[optB88-vdW//rev-vdW-DF2] adlayer of WCp on W(110), cell cross-section 1.14 nm^2 (remark: not checked against measurements; lies above a mixture of thinner and denser layers in rev-vdW-DF2): adlayer formation energy per adsorbate at 1.8/nm², with bulk W, gaseous CH4 and gaseous H2 as reference states = 4.48 eV, adlayer formation energy per adsorbate at 2.6/nm², with bulk W, gaseous CH4 and gaseous H2 as reference states = 4.33 eV, adlayer formation energy per adsorbate at 4.4/nm², with bulk W, gaseous CH4 and gaseous H2 as reference states = 5.05 eV
[PBE0-D3(BJ)//ωB97X-D3(BJ)] gas-phase dissociative electron attachment e⁻ + SnMe3(CF3) → SnMe3⁻ + CF3 (remark: not checked against measurements): thermochemical threshold Eth(0 K) = 1.41 eV
[transition-state theory on ωB97M(2)//PBE0-D3(BJ)] gas-phase reaction Si(nPr)(OMe)3 + HF → SiF(OMe)3 + C3H8 (remark: not checked against measurements; the barrier from the reactants' complex may be much higher): log10(k′/s⁻¹), with k′ the pseudo-first-order rate constant at 100 Pa co-reactant and 200 °C = -13.5, log10(k′/s⁻¹), with k′ the pseudo-first-order rate constant at 100 Pa co-reactant and 300 °C = -10.7, log10(k′/s⁻¹), with k′ the pseudo-first-order rate constant at 100 Pa co-reactant and 400 °C = -8.8
[r2SCAN+rVV10] bare copper(111), reaction CF3COOH → O2CCF3* + H*, simulation cell cross-section 0.88 nm²: Bader charge of the reacting H atom at the transition state = 0.08 e
[r2SCAN+rVV10] amorphous SiO2 with 4.1 OH per nm², reaction O-[C8H11O2Si]* + Ru(EtCp)2 → O-Ru(EtCp)* + [C8H11O2Si]EtCp (Ru(EtCp)2 = bis(ethylcyclopentadienyl)ruthenium) at a full inhibitor layer of trimethoxy(phenyl)silane (bound by SiPh(OMe)3 + H* → SiC8H11O2* + CH4O; 2.1 per nm²), 1.45 nm² cell (remark: not checked against measurements; one patch of a glass that a learned potential made; the separated products may be too high; the slab has a lower form): overall energy change of reaction from isolated reactants to isolated products = 3.65 eV
[r²SCAN] Nb (Im-3m), free-standing 0.5 nm thick (100) film, 3 atomic layers (remark: not checked against measurements): excess energy with respect to bulk at 0 K = 1.066 eV atom⁻¹, excess energy per unit nominal surface area at 0 K = 2.33 J/m²
[transition-state theory on r2SCAN-D4//PBE0-D3(BJ)] gas-phase reaction Ga(tBu)3 + NH3 → Ga(tBu)2(NH2) + isobutane (remark: not checked against measurements; the barrier from the reactants' complex may be much higher): log10(k′/s⁻¹), with k′ the pseudo-first-order rate constant at 100 Pa co-reactant and 200 °C = -3.1, log10(k′/s⁻¹), with k′ the pseudo-first-order rate constant at 100 Pa co-reactant and 300 °C = -2.1, log10(k′/s⁻¹), with k′ the pseudo-first-order rate constant at 100 Pa co-reactant and 400 °C = -1.4
[rev-vdW-DF2//r2SCAN+rVV10] BaF2(111), reaction Ba* + 2 F* + SiI4(g) → Ba vacancy + BaFI(g) + SiFI3(g) at a top Ba atom (originally bonded to 7 F), 1.48 nm² cell (remark: r2SCAN+rVV10 missed its lab check on which materials etch): overall reaction energy per removed atom = 4.70 eV
[r2SCAN+rVV10] AlEt3 adsorbed on Si0.5Ge0.5(100), with OH on each dimer's Si and H on its Ge, on alternate sides of the row, coverage 0.82 per nm², intact (remark: one random arrangement of the alloy; at best metastable, as a reacted form is lower in r2SCAN+rVV10): q_ads (Bader, net) = 0.04 e, vacuum-level change caused by the adsorbate = 0.51 eV
[LAK + Boltzmann transport with a constant mean free path] PdH (Fm-3m, No. 225), structure optimized with r2SCAN (remark: the same calculation in r2SCAN missed its lab check; the lattice has imaginary phonons at 295 K in one or more functionals): ordinary Hall effect (OHE) coefficient at 295 K (weak field, negative for electrons) = -0.238 ×10⁻¹⁰ m³/C
[r2SCAN with HSE06 band edges] rutile SnO2 (P42/mnm, No. 136), titanium substituting for tin, using elemental reference phases for the atomic chemical potentials (remark: not checked against measurements): E_form (EF at midgap) = -4.01 eV, most stable charge state with the Fermi level at midgap = 0.00 e
[RPBE on rescaled r2SCAN geometries] IrAl (Pm-3m, No. 221), unsupported Ø 1.21 nm nanowire with [110] axial orientation, made, 36 atoms per unit cell, composition Al18Ir18, T = 300 K, transport along the wire axis (remark: not checked against measurements; functionals differ widely on its moments): ballistic-limit conductance (chemical potential shift Δμ = -0.2 eV) = 8.83 G₀, ballistic-limit conductance (chemical potential shift Δμ = -0.1 eV) = 10.1 G₀, ballistic-limit conductance (chemical potential shift Δμ = +0.1 eV) = 8.30 G₀, ballistic-limit conductance (chemical potential shift Δμ = +0.2 eV) = 6.80 G₀
[ωB97M-V//ωB97X-D3(BJ)] gas-phase ion-pair formation e⁻ + MoCpMe(CO) → MoCp(CO)⁺ + CH3⁻ + e⁻ (remark: not checked against measurements; a ground state's spin is unsure): thermochemical threshold Eth(0 K) = 8.77 eV
[r²SCAN] β-SiC, lithium substituting for silicon, neutral defect with 3 unpaired electrons: Li–C distance to the 4 nearest C neighbors = 2.09 Å, Li–C bond-stretching force constant (4 nearest C neighbours) = 2.9 eV/Å²
[rev-vdW-DF2] individual Ta atom on a free-standing 1H-TaS2 monolayer in which O occupies one S site of the upper S plane, relaxed adsorption geometry, approach from above (remark: the same calculation in r2SCAN+rVV10 missed its lab check): out-of-plane position relative to the sheet centre plane = 2.06 Å
[r2SCAN+rVV10] an antiparallel bilayer of SnS2 on ZrS2 sliding from AbC AcB to AbC BaC stacking, sites lettered from the bottom, anions in capitals, strained to a common lattice (remark: not checked against measurements): sliding barrier (out of AbC AcB stacking) = 20.14 meV per unit cell, sliding barrier per area (out of AbC AcB stacking) = 1.731 meV/Å², sliding barrier (out of AbC BaC stacking) = 8.23 meV per unit cell, peak interlayer shear stress (out of AbC AcB stacking) = 373 MPa